Relaxed structures from a DFT study of W substituting for Cu at the coincidence interface of Al-terminated θ-CuAl2(001) with O-terminated α-quartz SiO2(0001)

They can include metastable forms and reference structures, such as a clean host or a free molecule. Learned potentials proposed many of the starting structures, and made any amorphous part.

A periodic cell (Al60Cu29O60Si25W), relaxed in r2SCAN with the first 33 atoms held:
175
Lattice="6.0007 6.0007 0 -12.0015 6.0007 0 0.1169 0.6609 22.6178" pbc="T T T"
Al 0.619 3.66 0.053
Al -5.55 5.508 0.087
Al 3.239 3.536 0.199
Al -7.924 4.222 0.271
Cu -5.971 8.107 0.367
Cu 0.267 1.267 0.821
Al 4.254 6.035 0.824
Al -0.19 6.169 0.822
Cu -5.81 2.96 0.87
Al -7.875 6.956 1.012
Cu -3.74 4.125 1.244
Al -4.161 9.247 1.242
Si 0.973 8.276 19.82
Si -8.948 5.575 20.029
Si -3.844 6.82 20.084
Si -0.735 3.488 20.204
Si -7.188 10.127 20.227
O -0.461 8.734 20.315
O -10.153 6.341 20.795
O -2.442 6.659 20.939
O -5.091 6.608 21.023
O 2.003 7.923 21.016
O -8.457 9.69 21.11
O -2.273 10.514 21.092
O 0.512 3.317 21.195
O -2.027 3.926 21.155
Al -1.923 8.589 21.187
O -5.868 10.186 21.176
Cu -9.641 8.009 22.038
Al -5.25 11.638 22.083
Al -3.192 2.905 22.272
Al -2.028 5.475 22.258
Cu 2.129 6.307 22.436
Cu -2.004 7.805 1.073
Cu -9.868 5.676 1.427
Cu -1.138 3.583 1.732
Cu -4.196 6.746 1.768
Cu 1.928 7.039 1.815
Cu -7.142 9.683 1.962
Al -2.22 5.637 2.851
Al 0.868 4.768 2.974
Al -0.257 1.622 3.145
Al -5.203 4.76 3.08
Al -6.126 7.678 3.117
Al -0.209 7.698 3.116
Al -9.227 8.842 3.227
Al -3.173 2.84 3.26
Al -8.055 5.713 3.29
Al -2.971 8.554 3.32
Al 3.819 5.614 3.351
Al -5.008 10.472 3.411
Cu -10.167 6.685 4.134
Cu -7.067 3.708 4.243
Cu -1.069 3.719 4.224
Cu -4.123 6.671 4.335
Cu 1.839 6.725 4.279
Cu -7.114 9.653 4.442
Al -5.006 2.821 5.45
Al -3.066 4.694 5.429
Al -2.031 1.637 5.466
Al 0.951 2.675 5.462
Al -0.133 5.711 5.466
Al -6.143 5.773 5.485
Al -8.13 7.634 5.505
Al -3.162 10.591 5.526
Al -6.183 11.733 5.534
Al 2.777 4.591 5.642
Al -2.009 7.597 5.557
Al -5.1 8.692 5.628
Cu -1.04 3.663 6.63
Cu -1.068 9.701 6.617
Cu -10.111 6.63 6.667
Cu -4.056 6.701 6.738
Cu 1.945 6.701 6.701
Cu -7.195 9.613 6.89
Al -3.099 2.78 7.726
Al -7.928 5.822 7.678
Al -0.067 7.672 7.734
Al -1.988 5.659 7.826
Al -0.066 1.572 7.905
Al -5.008 4.726 7.867
Al -3.112 8.739 7.937
Al -5.201 10.63 7.873
Al 0.852 4.802 7.983
Al 3.902 5.768 7.961
Al -9.292 8.684 8.025
Al -5.952 7.752 8.206
Cu -0.981 9.643 8.921
Cu -1.144 3.581 9.018
Cu -10.002 6.367 9.101
Cu 1.969 6.983 9.183
W -3.837 6.64 9.398
Cu -7.27 9.798 9.415
Al -7.969 7.45 10.107
Al -8.41 4.901 10.255
Al -5.8 5.329 10.397
Al 0.459 8.446 10.398
Al -2.175 8.127 10.537
Al -2.496 2.353 10.591
Al 0.595 4.09 10.588
Al -5.525 11.053 10.597
Al -2.091 5.171 10.735
Al 3.301 5.516 10.679
Al 1.48 1.768 10.991
Al -5.392 8.017 10.968
O -5.388 3.861 11.64
O -2.464 9.693 11.676
O -2.823 3.756 11.814
O -0.524 5.102 11.793
O 1.913 5.144 11.777
O 3.984 6.958 11.788
O -8.879 7.68 11.788
O -4.987 9.717 11.763
O -11.505 6.448 11.868
O -6.358 7.646 12.438
Si -4.165 4.086 12.698
Si 0.693 5.459 12.824
Si -3.684 9.591 12.751
Si -0.763 0.809 12.851
Si -7.819 7.881 13.016
O -4.252 5.592 13.257
O 0.487 6.928 13.458
O -3.54 8.16 13.473
O -0.506 2.198 13.599
O -8.106 9.367 13.596
O -3.71 10.804 13.789
O 5.089 5.635 13.927
O -4.19 3.083 13.953
O 0.863 4.396 14.031
O -8.128 6.856 14.22
Si -3.832 6.779 14.266
Si 0.025 3.214 14.746
Si 1.038 7.868 14.676
Si -7.407 10.3 14.7
Si -8.833 5.593 14.899
O -2.473 6.274 14.988
O -1.253 3.901 15.431
O -7.717 4.573 15.439
O -4.986 7.08 15.352
O -6.197 9.468 15.385
O 2.073 6.979 15.518
O -0.132 8.478 15.609
O 0.945 2.42 15.795
O 3.549 4.758 15.825
Si -1.99 5.179 16.084
O -9.838 6.086 16.052
Si -5.679 8.212 16.277
Si -0.896 9.634 16.456
Si 2.695 5.909 16.562
O -3.272 4.526 16.801
Si -10.493 7.331 16.855
O -0.978 5.977 17.052
O -6.885 7.466 17.054
O -5.848 4.559 17.263
O 1.504 5.12 17.326
O -4.583 8.803 17.304
O 3.662 6.772 17.513
O -1.963 8.959 17.479
O 0.29 0.746 17.732
O -9.355 8.02 17.785
Si -4.387 4.641 17.952
Si 0.211 5.705 18.119
Si -3.365 9.232 18.238
Si -7.835 7.807 18.33
Si 4.895 6.816 18.552
O -4.066 6.057 18.683
O -3.488 10.754 18.731
O 0.747 7.045 18.796
O -4.255 3.45 19.002
O -7.135 9.11 18.963
O -0.41 4.68 19.176
O -1.152 2.19 19.372
O -7.863 6.629 19.443
O 4.707 5.614 19.59
O -3.409 8.386 19.665

A periodic cell (Al60Cu29O60Si25W), relaxed in r2SCAN with the first 33 atoms held:
175
Lattice="6.0007 6.0007 0 -12.0015 6.0007 0 0.1169 0.6609 22.6178" pbc="T T T"
Al 0.619 3.66 0.053
Al -5.55 5.508 0.087
Al 3.239 3.536 0.199
Al -7.924 4.222 0.271
Cu -5.971 8.107 0.367
Cu 0.267 1.267 0.821
Al 4.254 6.035 0.824
Al -0.19 6.169 0.822
Cu -5.81 2.96 0.87
Al -7.875 6.956 1.012
Cu -3.74 4.125 1.244
Al -4.161 9.247 1.242
Si 0.973 8.276 19.82
Si -8.948 5.575 20.029
Si -3.844 6.82 20.084
Si -0.735 3.488 20.204
Si -7.188 10.127 20.227
O -0.461 8.734 20.315
O -10.153 6.341 20.795
O -2.442 6.659 20.939
O -5.091 6.608 21.023
O 2.003 7.923 21.016
O -8.457 9.69 21.11
O -2.273 10.514 21.092
O 0.512 3.317 21.195
O -2.027 3.926 21.155
Al -1.923 8.589 21.187
O -5.868 10.186 21.176
Cu -9.641 8.009 22.038
Al -5.25 11.638 22.083
Al -3.192 2.905 22.272
Al -2.028 5.475 22.258
Cu 2.129 6.307 22.436
Cu -2.004 7.803 1.088
Cu -9.879 5.687 1.416
Cu -1.139 3.572 1.761
Cu -4.196 6.741 1.761
Cu 1.936 7.036 1.802
Cu -7.147 9.682 1.937
Al -2.239 5.644 2.884
Al 0.858 4.748 2.996
Al -5.205 4.761 3.088
Al -6.132 7.664 3.096
Al -0.215 7.674 3.108
Al -0.309 1.576 3.163
Al -9.251 8.784 3.154
Al -3.209 2.829 3.27
Al 3.77 5.606 3.305
Al -8.073 5.708 3.275
Al -3.032 8.543 3.345
Al -5.045 10.478 3.37
Cu -10.198 6.666 4.131
Cu -7.088 3.681 4.204
Cu -1.113 3.692 4.252
Cu 1.816 6.718 4.274
Cu -4.167 6.659 4.358
Cu -7.156 9.637 4.372
Al -0.193 5.728 5.424
Al -8.152 7.588 5.436
Al -2.088 1.64 5.5
Al 0.928 2.662 5.467
Al -5.065 2.754 5.47
Al 2.743 4.614 5.545
Al -3.155 4.672 5.49
Al -6.163 5.725 5.496
Al -3.2 10.566 5.482
Al -6.213 11.72 5.494
Al -2.109 7.558 5.577
Al -5.133 8.698 5.597
Cu -1.115 3.689 6.638
Cu -1.128 9.649 6.569
Cu -10.166 6.569 6.658
Cu 1.894 6.708 6.733
Cu -7.249 9.634 6.749
Cu -4.169 6.683 6.815
Al -7.946 5.742 7.637
Al -0.22 7.487 7.712
Al -4.973 4.565 7.835
Al 0.93 4.662 7.784
Al 4.009 5.85 7.79
Al -3.028 2.677 7.931
Al -9.216 8.493 7.931
Al -3.145 8.724 7.931
Al 0.043 1.693 8.009
Al -2.183 5.635 7.974
Al -5.322 10.575 7.974
Al -6.148 7.811 8.085
Cu -0.95 9.512 8.867
Cu -1.007 3.708 9.048
Cu -10.011 6.289 9.09
Cu 2.03 6.572 9.253
Cu -4.161 6.843 9.333
W -7.497 9.831 9.42
Al -8.506 4.681 10.133
Al -7.993 7.286 10.118
Al 0.831 8.592 10.086
Al -5.93 5.386 10.252
Al 1.002 4.175 10.418
Al -2.079 7.892 10.396
Al -2.293 2.525 10.644
Al -5.617 11.093 10.672
Al -1.585 5.31 10.872
Al -5.722 8.361 10.869
Al -10.411 7.788 11.001
Al 3.442 5.552 11.095
O -5.201 3.968 11.414
O -2.408 9.486 11.56
O -2.648 4.015 11.811
O -0.026 5.044 11.799
O 4.181 7.211 11.806
O -4.885 9.769 11.768
O -11.392 6.507 11.903
O -8.833 7.493 11.856
O -6.292 7.678 12.428
O 2.403 5.547 12.502
Si -4.09 4.185 12.601
Si -3.571 9.558 12.708
Si -0.627 0.893 12.896
Si -7.756 7.854 13.032
Si 0.924 5.521 13.053
O -4.286 5.664 13.189
O -3.484 8.168 13.49
O 0.344 6.938 13.609
O -8.082 9.339 13.596
O -0.305 2.225 13.694
O -3.506 10.819 13.686
O -4.207 3.097 13.78
O 5.145 5.643 13.868
O 0.906 4.458 14.269
Si -3.854 6.802 14.254
O -7.977 6.861 14.287
Si 1.041 7.958 14.661
Si -7.405 10.334 14.66
Si 0.041 3.261 14.882
Si -8.795 5.63 14.892
O -2.525 6.257 14.992
O -5.014 7.116 15.323
O -1.339 3.882 15.414
O -6.211 9.517 15.407
O 2.124 7.12 15.509
O -7.775 4.612 15.58
O -0.059 8.624 15.636
O 3.542 4.843 15.753
O -9.917 6.156 15.924
O 0.848 2.498 16.03
Si -2.038 5.169 16.086
Si -5.686 8.244 16.269
Si 2.703 5.987 16.515
Si -0.898 9.675 16.533
O -3.33 4.52 16.791
Si -10.511 7.305 16.902
O -1.01 5.954 17.051
O -6.864 7.476 17.068
O 1.506 5.195 17.273
O -4.564 8.809 17.29
O -5.894 4.614 17.376
O 3.691 6.791 17.502
O -1.938 8.915 17.526
O -11.679 6.646 17.798
O -9.336 7.948 17.815
Si -4.4 4.649 17.98
Si 0.207 5.713 18.1
Si -3.356 9.224 18.243
Si -7.81 7.787 18.349
Si 4.902 6.8 18.563
O -4.035 6.064 18.685
O -3.462 10.757 18.718
O 0.725 7.054 18.793
O -4.243 3.453 19.02
O -7.128 9.107 18.97
O -0.38 4.671 19.167
O -1.131 2.185 19.371
O -7.836 6.621 19.475
O 4.665 5.615 19.613
O -3.423 8.395 19.681

A periodic cell (Al60Cu29O60Si25W), relaxed in r2SCAN with the first 33 atoms held:
175
Lattice="6.0007 6.0007 0 -12.0015 6.0007 0 0.1169 0.6609 22.6178" pbc="T T T"
Al 0.619 3.66 0.053
Al -5.55 5.508 0.087
Al 3.239 3.536 0.199
Al -7.924 4.222 0.271
Cu -5.971 8.107 0.367
Cu 0.267 1.267 0.821
Al 4.254 6.035 0.824
Al -0.19 6.169 0.822
Cu -5.81 2.96 0.87
Al -7.875 6.956 1.012
Cu -3.74 4.125 1.244
Al -4.161 9.247 1.242
Si 0.973 8.276 19.82
Si -8.948 5.575 20.029
Si -3.844 6.82 20.084
Si -0.735 3.488 20.204
Si -7.188 10.127 20.227
O -0.461 8.734 20.315
O -10.153 6.341 20.795
O -2.442 6.659 20.939
O -5.091 6.608 21.023
O 2.003 7.923 21.016
O -8.457 9.69 21.11
O -2.273 10.514 21.092
O 0.512 3.317 21.195
O -2.027 3.926 21.155
Al -1.923 8.589 21.187
O -5.868 10.186 21.176
Cu -9.641 8.009 22.038
Al -5.25 11.638 22.083
Al -3.192 2.905 22.272
Al -2.028 5.475 22.258
Cu 2.129 6.307 22.436
Cu -2.008 7.803 1.083
Cu -9.881 5.692 1.438
Cu -1.144 3.574 1.737
Cu -4.194 6.743 1.761
Cu 1.944 7.038 1.795
Cu -7.149 9.656 1.969
Al 0.88 4.758 2.948
Al -2.215 5.642 2.865
Al -0.304 1.571 3.134
Al -5.201 4.768 3.084
Al -6.125 7.646 3.137
Al -0.206 7.679 3.106
Al -9.235 8.803 3.18
Al -3.2 2.841 3.253
Al 3.801 5.59 3.334
Al -8.041 5.695 3.263
Al -3.019 8.528 3.341
Al -5.049 10.434 3.396
Cu -10.172 6.637 4.076
Cu -7.084 3.689 4.196
Cu -1.09 3.697 4.21
Cu 1.846 6.728 4.257
Cu -4.122 6.639 4.38
Cu -7.163 9.623 4.46
Al -0.174 5.751 5.333
Al 0.947 2.617 5.383
Al -5.041 2.799 5.415
Al -2.055 1.668 5.454
Al -3.08 4.668 5.514
Al -6.1 5.703 5.517
Al -8.146 7.562 5.477
Al -3.179 10.553 5.473
Al -6.223 11.698 5.48
Al 2.7 4.591 5.58
Al -2.089 7.571 5.582
Al -5.124 8.652 5.649
Cu -0.994 3.68 6.587
Cu -10.124 6.559 6.615
Cu -1.092 9.657 6.562
Cu 1.96 6.837 6.7
Cu -4.071 6.642 6.878
Cu -7.339 9.529 6.897
Al -0.173 1.293 7.727
Al -7.935 5.752 7.655
Al -0.214 7.585 7.667
Al 0.848 5.026 7.777
Al -5.276 10.525 7.845
Al -4.93 4.517 7.86
Al -3.169 8.753 7.941
Al -2.826 2.706 7.973
Al 3.747 5.605 7.975
Al 2.303 2.678 8.091
Al -2.037 5.486 8.071
Al -6.084 7.686 8.13
Cu -0.996 9.582 8.869
Cu -10.046 6.228 9.039
W -0.474 3.388 9.16
Cu 2.038 6.913 9.27
Cu -4.082 6.745 9.444
Cu -7.28 9.723 9.423
Al -8.2 7.425 10.054
Al -8.499 4.771 10.198
Al -5.95 5.338 10.283
Al 0.53 8.463 10.3
Al -2.125 7.939 10.373
Al 0.813 5.054 10.462
Al -5.55 11.055 10.592
Al 1.126 1.957 10.701
Al -2.262 2.382 10.686
Al -1.78 5.03 10.795
Al 3.446 5.526 10.813
Al -5.716 8.14 10.854
O -5.363 3.88 11.548
O -9.182 7.946 11.643
O -2.517 9.521 11.57
O -5.027 9.672 11.733
O -2.808 3.881 11.82
O -11.505 6.495 11.793
O 2.006 5.162 11.93
O 3.977 6.968 11.939
O -0.439 5.339 11.988
O -6.646 7.714 12.308
Si -4.191 4.149 12.652
Si -3.697 9.516 12.685
Si -0.679 0.817 12.882
Si -8.102 8.013 12.888
Si 0.796 5.487 13.01
O -4.368 5.665 13.162
O -3.576 8.116 13.447
O -0.375 2.211 13.605
O 0.641 6.975 13.587
O -8.207 9.486 13.562
O -3.681 10.73 13.723
O 5.231 5.623 13.944
O -4.174 3.203 13.95
O -8.409 6.961 14.076
O 0.924 4.414 14.197
Si -3.879 6.755 14.247
Si 1.101 8.001 14.744
Si -7.423 10.334 14.681
Si 0.045 3.206 14.814
Si -8.893 5.628 14.815
O -2.526 6.2 14.938
O -1.284 3.864 15.423
O -7.67 4.743 15.385
O -5.008 7.071 15.352
O -6.275 9.425 15.367
O -0.132 8.601 15.593
O 2.129 7.179 15.653
O 3.544 4.875 15.776
O 0.898 2.402 15.898
O -9.897 6.045 16.006
Si -2.022 5.148 16.067
Si -5.711 8.202 16.271
Si -0.92 9.754 16.42
Si 2.697 5.983 16.583
O -3.306 4.509 16.792
Si -10.506 7.267 16.881
O -1.009 5.964 17.026
O -6.898 7.445 17.061
O -5.881 4.623 17.296
O 1.488 5.162 17.287
O -4.625 8.819 17.296
O -2.017 9.042 17.387
O 3.673 6.767 17.578
O -11.697 6.663 17.778
O -9.357 7.956 17.794
Si -4.406 4.649 17.957
Si 0.189 5.712 18.1
Si -3.392 9.251 18.214
Si -7.835 7.791 18.342
Si 4.914 6.799 18.591
O -4.053 6.055 18.684
O -3.505 10.765 18.734
O 0.719 7.047 18.793
O -4.267 3.449 18.994
O -7.156 9.119 18.952
O -0.411 4.673 19.158
O -1.125 2.188 19.377
O -7.846 6.623 19.463
O 4.697 5.625 19.645
O -3.397 8.381 19.632

A periodic cell (Al60Cu29O60Si25W), relaxed in r2SCAN with the first 33 atoms held:
175
Lattice="6.0007 6.0007 0 -12.0015 6.0007 0 0.1169 0.6609 22.6178" pbc="T T T"
Al 0.619 3.66 0.053
Al -5.55 5.508 0.087
Al 3.239 3.536 0.199
Al -7.924 4.222 0.271
Cu -5.971 8.107 0.367
Cu 0.267 1.267 0.821
Al 4.254 6.035 0.824
Al -0.19 6.169 0.822
Cu -5.81 2.96 0.87
Al -7.875 6.956 1.012
Cu -3.74 4.125 1.244
Al -4.161 9.247 1.242
Si 0.973 8.276 19.82
Si -8.948 5.575 20.029
Si -3.844 6.82 20.084
Si -0.735 3.488 20.204
Si -7.188 10.127 20.227
O -0.461 8.734 20.315
O -10.153 6.341 20.795
O -2.442 6.659 20.939
O -5.091 6.608 21.023
O 2.003 7.923 21.016
O -8.457 9.69 21.11
O -2.273 10.514 21.092
O 0.512 3.317 21.195
O -2.027 3.926 21.155
Al -1.923 8.589 21.187
O -5.868 10.186 21.176
Cu -9.641 8.009 22.038
Al -5.25 11.638 22.083
Al -3.192 2.905 22.272
Al -2.028 5.475 22.258
Cu 2.129 6.307 22.436
Cu -1.997 7.809 1.08
Cu -9.868 5.68 1.42
Cu -1.143 3.575 1.743
Cu -4.165 6.727 1.749
Cu 1.953 7.03 1.8
Cu -7.129 9.677 1.931
Al -2.192 5.635 2.883
Al 0.863 4.751 2.953
Al -5.195 4.739 3.083
Al -6.096 7.66 3.079
Al -0.183 7.676 3.103
Al -0.25 1.598 3.161
Al -9.223 8.829 3.198
Al -3.174 2.831 3.252
Al 3.845 5.588 3.322
Al -8.036 5.699 3.272
Al -3.001 8.527 3.338
Al -5.018 10.482 3.385
Cu -10.148 6.67 4.125
Cu -7.071 3.672 4.218
Cu -1.08 3.695 4.246
Cu 1.873 6.698 4.243
Cu -4.114 6.624 4.329
Cu -7.095 9.623 4.393
Al -5.028 2.734 5.437
Al -0.108 5.686 5.409
Al -2.027 1.64 5.459
Al 0.975 2.681 5.454
Al -3.108 4.633 5.492
Al -6.125 5.718 5.492
Al -8.087 7.597 5.465
Al -3.154 10.556 5.481
Al -6.194 11.721 5.548
Al 2.851 4.581 5.582
Al -2.014 7.516 5.568
Al -5.069 8.664 5.571
Cu -10.101 6.596 6.623
Cu 1.961 6.67 6.642
Cu -1.062 9.626 6.577
Cu -1.043 3.662 6.67
Cu -4.094 6.655 6.769
Cu -7.125 9.636 6.816
Al -7.941 5.728 7.638
Al -0.128 7.528 7.737
Al -5 4.593 7.83
Al 1.011 4.642 7.767
Al -5.075 10.558 7.843
Al -2.964 2.623 7.862
Al -9.126 8.582 7.942
Al -3.084 8.639 7.911
Al 0.052 1.692 7.978
Al -2.154 5.617 7.959
Al -6.062 7.646 7.976
Al 3.985 5.678 8.112
Cu -1 9.543 8.884
Cu -0.996 3.748 9.09
Cu -9.998 6.412 9.057
W 1.895 6.729 9.277
Cu -4.115 6.754 9.348
Cu -7.024 9.589 9.3
Al -8.589 4.701 10.103
Al -7.938 7.278 10.081
Al -5.971 5.351 10.257
Al 0.524 8.493 10.406
Al 0.95 4.422 10.502
Al -2.166 7.894 10.451
Al -2.469 2.484 10.596
Al -5.526 11.156 10.563
Al -5.552 8.206 10.845
Al 1.569 1.957 10.915
Al -1.633 5.283 10.952
Al 3.022 6.02 11.336
O -5.368 4.018 11.531
O -2.506 9.541 11.555
O -8.804 7.668 11.732
O -4.973 9.793 11.74
O -2.778 4.024 11.768
O -11.413 6.592 11.788
O -1.837 1.322 11.989
O -0.14 5.029 12.016
O -6.296 7.677 12.381
Si -4.168 4.213 12.631
Si -3.658 9.609 12.71
Si -0.55 0.944 12.916
O 2.342 5.601 12.857
Si -7.757 7.917 12.97
O -4.304 5.702 13.211
Si 0.802 5.557 13.254
O -3.549 8.215 13.492
O -8.021 9.409 13.533
O -0.089 2.219 13.748
O 0.223 7.002 13.729
O -3.588 10.861 13.697
O -4.248 3.124 13.809
O 5.256 5.664 13.859
O -8.053 6.909 14.193
Si -3.874 6.839 14.271
O 0.788 4.548 14.512
Si -7.382 10.39 14.636
Si 0.992 8.022 14.727
Si -8.853 5.703 14.873
Si -0.032 3.262 14.978
O -2.545 6.291 15.007
O -1.501 3.808 15.348
O -5.042 7.143 15.335
O -6.23 9.545 15.419
O -7.826 4.717 15.603
O 2.062 7.18 15.585
O 3.537 4.913 15.692
O -0.086 8.739 15.681
O -9.965 6.274 15.889
Si -2.089 5.143 16.06
O 0.685 2.548 16.216
Si -5.722 8.267 16.279
Si 2.701 6.019 16.519
Si -0.953 9.769 16.559
O -3.41 4.551 16.765
O -0.988 5.857 17.005
Si -10.558 7.336 16.96
O -6.918 7.497 17.047
O 1.552 5.198 17.319
O -4.614 8.817 17.321
O -5.962 4.684 17.442
O 3.722 6.803 17.487
O -1.988 8.949 17.506
O -11.662 6.584 17.864
O -9.366 7.974 17.851
Si -4.442 4.669 17.986
Si 0.215 5.698 18.093
Si -3.393 9.234 18.254
Si -7.832 7.799 18.354
Si 4.901 6.79 18.581
O -4.029 6.072 18.685
O -3.483 10.767 18.723
O 0.691 7.064 18.779
O -4.259 3.457 19.006
O -7.127 9.11 18.969
O -0.379 4.677 19.176
O -1.127 2.185 19.371
O -7.84 6.623 19.47
O 4.627 5.618 19.633
O -3.429 8.399 19.688

A periodic cell (Al60Cu29O60Si25W), relaxed in r2SCAN with the first 33 atoms held:
175
Lattice="6.0007 6.0007 0 -12.0015 6.0007 0 0.1169 0.6609 22.6178" pbc="T T T"
Al 0.619 3.66 0.053
Al -5.55 5.508 0.087
Al 3.239 3.536 0.199
Al -7.924 4.222 0.271
Cu -5.971 8.107 0.367
Cu 0.267 1.267 0.821
Al 4.254 6.035 0.824
Al -0.19 6.169 0.822
Cu -5.81 2.96 0.87
Al -7.875 6.956 1.012
Cu -3.74 4.125 1.244
Al -4.161 9.247 1.242
Si 0.973 8.276 19.82
Si -8.948 5.575 20.029
Si -3.844 6.82 20.084
Si -0.735 3.488 20.204
Si -7.188 10.127 20.227
O -0.461 8.734 20.315
O -10.153 6.341 20.795
O -2.442 6.659 20.939
O -5.091 6.608 21.023
O 2.003 7.923 21.016
O -8.457 9.69 21.11
O -2.273 10.514 21.092
O 0.512 3.317 21.195
O -2.027 3.926 21.155
Al -1.923 8.589 21.187
O -5.868 10.186 21.176
Cu -9.641 8.009 22.038
Al -5.25 11.638 22.083
Al -3.192 2.905 22.272
Al -2.028 5.475 22.258
Cu 2.129 6.307 22.436
Cu -2.007 7.808 1.095
Cu -9.879 5.691 1.434
Cu -1.162 3.652 1.729
Cu -4.215 6.754 1.779
Cu 1.938 7.045 1.811
Cu -7.143 9.685 1.926
Al -2.246 5.673 2.881
Al 0.84 4.788 3.006
Al -0.359 1.656 3.101
Al 2.73 2.86 3.118
Al -5.198 4.785 3.111
Al -6.156 7.676 3.114
Al -0.212 7.712 3.112
Al -3.228 2.858 3.271
Al 3.755 5.628 3.314
Al -8.065 5.697 3.257
Al -3.015 8.561 3.351
Al -5.062 10.475 3.37
Cu -10.216 6.709 3.996
Cu -7.092 3.709 4.239
Cu -1.15 3.762 4.227
Cu 1.803 6.753 4.284
Cu -4.165 6.708 4.391
Cu -7.188 9.67 4.384
Al 0.867 2.709 5.348
Al -8.208 7.645 5.403
Al -6.3 11.793 5.379
Al -2.1 1.701 5.494
Al -5.068 2.801 5.472
Al -3.148 4.73 5.493
Al -0.168 5.746 5.464
Al -6.176 5.801 5.488
Al -3.188 10.611 5.484
Al 2.682 4.602 5.586
Al -2.068 7.641 5.636
Al -5.159 8.746 5.587
Cu -10.237 6.654 6.447
Cu -1.082 3.712 6.632
Cu -1.101 9.708 6.609
Cu 1.901 6.724 6.724
Cu -4.099 6.835 6.843
Cu -7.383 9.563 6.831
Al -7.831 5.832 7.656
Al -0.153 7.579 7.746
Al -5.532 10.643 7.729
Al -3.163 2.846 7.769
Al -5.056 4.788 7.851
Al -0.056 1.688 8
Al 0.858 4.797 7.98
Al -2.15 5.733 7.952
Al 3.812 5.689 7.969
Al -9.345 8.565 7.983
Al -6.055 7.838 8.138
Al -3.264 9.111 8.065
W -10.029 6.157 8.938
Cu -0.929 9.573 8.916
Cu -1.205 3.732 8.989
Cu 2.063 6.958 9.21
Cu -4.089 6.867 9.378
Cu -7.268 9.747 9.478
Al -8.037 7.28 10.102
Al -8.473 4.711 10.286
Al -5.876 5.352 10.327
Al 0.573 8.449 10.344
Al -2.102 7.943 10.417
Al 0.587 3.805 10.521
Al -2.385 2.439 10.587
Al -5.438 11.043 10.727
Al -1.74 5.299 10.817
Al 3.376 5.543 10.775
Al -5.619 8.065 10.958
Al -10.459 7.548 11.054
O -5.292 3.902 11.533
O 4.147 7.075 11.727
O -2.429 9.461 11.653
O -2.733 3.952 11.761
O -0.212 4.97 11.789
O -8.806 7.64 11.823
O -4.966 9.607 11.806
O 2.302 5.285 12.133
O -11.42 6.369 12.118
O -6.315 7.591 12.53
Si -4.11 4.108 12.647
Si -3.633 9.474 12.75
Si -0.743 0.837 12.93
Si 0.917 5.402 12.902
Si -7.788 7.843 13.075
O -4.296 5.582 13.25
O 0.475 6.852 13.505
O -3.502 8.077 13.508
O -8.069 9.327 13.648
O -0.54 2.236 13.67
O -3.612 10.726 13.74
O -4.141 3.016 13.824
O 4.969 5.677 13.998
O 0.953 4.346 14.127
Si -3.847 6.725 14.299
O -8.13 6.828 14.277
Si 1.085 7.844 14.64
Si -7.42 10.295 14.745
Si 0.068 3.199 14.818
Si -8.82 5.532 14.899
O -2.49 6.19 14.992
O -7.691 4.535 15.447
O -4.989 7.059 15.381
O -6.173 9.486 15.414
O -1.179 3.895 15.545
O 2.146 6.983 15.488
O -0.042 8.5 15.601
O 0.966 2.343 15.829
O 3.545 4.701 15.9
O -9.861 5.986 16.042
Si -1.983 5.157 16.129
Si -5.666 8.216 16.292
Si -0.857 9.613 16.46
Si 2.696 5.9 16.562
O -3.269 4.487 16.822
Si -10.487 7.237 16.868
O -1.029 6.019 17.101
O -6.865 7.465 17.074
O -5.844 4.559 17.285
O 1.462 5.143 17.295
O -4.553 8.792 17.309
O 3.649 6.76 17.535
O -1.928 8.932 17.482
O -11.713 6.675 17.75
O -9.349 7.931 17.794
Si -4.383 4.638 17.968
Si 0.193 5.722 18.124
Si -3.332 9.223 18.235
Si -7.825 7.789 18.343
Si 4.892 6.802 18.56
O -4.056 6.061 18.681
O -3.455 10.749 18.723
O 0.755 7.053 18.794
O -4.251 3.462 19.032
O -7.152 9.117 18.959
O -0.405 4.693 19.191
O -1.132 2.195 19.356
O -7.843 6.628 19.474
O 4.693 5.624 19.623
O -3.396 8.387 19.671
